Q: What does r²SCAN give for a sheet of ZrPtS2Se2 (space group Pm) (1 layer) (remark: doubtful)?
A: The ionisation energy is 5.57 eV.

Task: estimate the PBE+D3(BJ) result for an atomically thin sheet of CdCl2-type NiI2 (space group R-3m, rhombohedral) (1 layer) (remark: not the ground state).
Answer: ionisation energy 5.11 eV

Task: estimate the PBE+D4 result for ZnCdO2(11-20) (space group P3m1, trigonal) (3.4 Å film).
Answer: ionisation energy 5.90 eV

Q: What does HSE06@PBE give for ZnMgO2(10-10) (space group R-3m, rhombohedral) (5.3 Å film)?
A: The ionisation energy is 6.42 eV.

Q: What does vdW-DF2 give for Sc3C2F(11-20) (space group P-3m1, trigonal) (5.0 Å film)?
A: The ionisation energy is 3.08 eV.

Q: What does GGA-PBEsol give for La4N3H3(100) (space group P2/m, monoclinic) (12.0 Å film)?
A: The ionisation energy is 3.97 eV.

Task: estimate the r²SCAN+rVV10 result for an atomically thin sheet of SnPbS2 (space group Amm2, orthorhombic) (1 layer) (remark: doubtful).
Answer: ionisation energy 4.08 eV

Q: What does GGA-PBE give for wurtzite AlP(10-10) (space group P6_3mc, hexagonal) (13.5 Å film)?
A: The ionisation energy is 5.67 eV.

Task: estimate the GGA-PBEsol result for Al4N3P(11-20) (space group P3m1, trigonal) (8.2 Å film).
Answer: ionisation energy 4.50 eV

Task: estimate the GGA-PBEsol result for Cd4MgSe2Te3(100) (space group I-4m2, tetragonal) (4.5 Å film).
Answer: ionisation energy 5.39 eV

Task: estimate the GGA-PBEsol result for GaInN2(11-20) (space group P3m1, trigonal) (8.4 Å film).
Answer: ionisation energy 5.45 eV

Q: What does r²SCAN+rVV10 give for GeSi2(11-20) (space group P3m1, trigonal) (7.8 Å film, hydrogen-capped)?
A: The ionisation energy is 4.76 eV.

Q: What does HSE06@PBE give for SrBaF2I2(010) (space group P2_1/m, monoclinic) (9.1 Å film)?
A: The ionisation energy is 6.64 eV.

Task: estimate the HSE06@PBE result for monoclinic Ga2S3(010) (9.6 Å film).
Answer: ionisation energy 6.90 eV

Task: estimate the HSE06@PBE result for an atomically thin sheet of Sn4SSe2Te (space group Pm, monoclinic) (2 layers).
Answer: ionisation energy 4.17 eV

Q: What does HSE06@PBE give for SnZnO3(001) (space group C2/m, monoclinic) (5.9 Å film)?
A: The ionisation energy is 8.97 eV.

Q: What does PBE0@PBE give for ZnSiN2(11-20) (space group R3m, rhombohedral) (4.6 Å film)?
A: The ionisation energy is 6.96 eV.

Task: estimate the GGA-PBE result for Al4P2AsSb(010) (space group Cm, monoclinic) (10.1 Å film).
Answer: ionisation energy 5.23 eV

Q: What does r²SCAN+D3(BJ) give for Zn2SeTe(11-20) (space group P3m1, trigonal) (6.3 Å film)?
A: The ionisation energy is 5.89 eV.

Q: What does HSE06@PBE give for InNaSeTe(100) (space group C2/m, monoclinic) (12.0 Å film)?
A: The ionisation energy is 6.21 eV.

Task: estimate the GGA-PBE result for AlGaCu2O4(11-20) (space group P-3m1, trigonal) (7.3 Å film).
Answer: ionisation energy 4.55 eV

Task: estimate the GGA-PBE result for SnGe3(100) (space group Pmn2_1, orthorhombic) (6.3 Å film, hydrogen-capped).
Answer: ionisation energy 4.99 eV

Task: estimate the DFT-LDA result for arsenopyrite FeAsS(010) (11.2 Å film) (remark: doubtful).
Answer: ionisation energy 5.02 eV

Q: What does rVV10 give for the (11-20) surface of InGaAlAs3 (space group P3m1) (6.2 Å film)?
A: The ionisation energy is 5.21 eV.

Q: What does GGA-PBEsol give for AlAgSSe(010) (space group Cc, monoclinic) (12.2 Å film)?
A: The ionisation energy is 5.81 eV.

Task: estimate the r²SCAN+D3(BJ) result for an atomically thin sheet of W4Se7S (space group R3m, rhombohedral) (2 layers) (remark: doubtful).
Answer: ionisation energy 5.07 eV

Q: What does HSE06@PBE give for the (11-20) surface of Li4CdP2 (space group R-3m) (6.6 Å film)?
A: The ionisation energy is 4.70 eV.

Q: What does HSE06@PBE give for the (10-11) surface of CaAl2Si2-type BaCd2As2 (space group P-3m1) (10.4 Å film)?
A: The ionisation energy is 4.71 eV.

Q: What does PBE0@PBE give for gamma-KNO3(11-20) (11.0 Å film)?
A: The ionisation energy is 7.96 eV.

Task: estimate the GGA-PBE result for VCrO4-III(110) (9.2 Å film).
Answer: ionisation energy 4.62 eV

Task: estimate the GGA-PBEsol result for VTlO3(010) (space group Pbcm, orthorhombic) (5.5 Å film).
Answer: ionisation energy 7.11 eV

Task: estimate the GGA-PBE result for Zn2CdTe3(100) (space group I-4m2, tetragonal) (8.8 Å film).
Answer: ionisation energy 5.13 eV